{"compound": "bond-breaking step that turns adsorbed RuCl(CO)3 into adsorbed Ru(CO)3 plus chlorine adatom on Al/Ru-terminated RuAl(110)", "method": "rev-vdW-DF2", "Ru-Cl distance in the transition state (breaking bond) [Å]": 3.27, "magnitude of the transition state's imaginary frequency (rigid slab) [cm-1]": 77, "net Bader charge on the adsorbate in the transition state [e]": -1.80, "zero-point correction to the forward barrier [eV]": 0.02}